Q: What does vdW-DF3-opt2 give for Ca₄Ta₄SO₁₃ [No. 51] (large pair separation) (remark: doubtful: it includes the strain energy of another functional's geometry)?
A: The interaction energy of the pair (negative for attraction) is 0.358 eV.

Task: estimate the r2SCAN+SOC result for Hf₂W₁₀Mo₉C₂₁ [No. 157] (two solute atoms near each other) (remark: doubtful: it includes the strain energy of another functional's geometry).
Answer: interaction energy of the pair (negative for attraction) 0.154 eV

Task: estimate the r²SCAN result for Si₁₀C₉Br [No. 8] (large pair separation) (remark: doubtful: the reference from which the result counts may be unsound).
Answer: interaction energy of the pair (negative for attraction) -0.321 eV

Q: What does r²SCAN give for Mg₂Ag₂Ga₂Se₅I [No. 8] (middle dopant pair) (remark: doubtful)?
A: The interaction energy of the pair (negative for attraction) is -0.380 eV.